## Rb$_{2}$MnCl$_{6}$ (space group Fm-3m, No. 225), spins parallel
DD-r2SCANH results
calculated E$_{g}$: 3.00 eV

## ZrNb$_{2}$VN$_{4}$ (space group P2/m, No. 10), spins alternating (001) planes
r2SCAN meta-GGA results
mean atomic volume: 10.8 A^3/atom

## La$_{3}$InN$_{2}$ (space group P6$_{3}$/mmc, No. 194)
GGA-PBEsol results
formation energy from the elements: -1.09 eV atom⁻¹

## Nb3C2 (space group P4/mbm)
r2SCAN+SOC results
electronic DOS in a window of about ±0.2 eV centered on the Fermi energy: 0.437 states/eV per atom

## CuAg$_{7}$ (space group Fm-3m, No. 225), -1% biaxial strain in the (100) plane
GFN1-xTB (tight binding) results
strain-induced change in total energy: 1.255 meV/atom
direction-averaged in-plane stress σ$_{ip}$ (positive for tension): -1.152 GPa

## Mg$_{12}$Ag$_{2}$AlGa (space group Cmmm, No. 65), +1% biaxial strain in the (001) plane
DFT-LDA results
electronic DOS in a window of about ±0.4 eV centered on the Fermi energy: 0.378 states/eV per atom

## TiW2Mo4Al (space group R-3m), R-3m order with 100% unlike pairs
vdW-DF-cx results
electronic DOS in a window of about ±0.4 eV centered on the Fermi energy: 0.802 states/eV per atom

## Ga$_{2}$TeS (space group P-6m2, No. 187), P3m1 order with 0% unlike pairs
PBEsol+D3(BJ) results
remark: doubtful: a label or description may not fit the structure that was computed
calculated E$_{g}$: 0.55 eV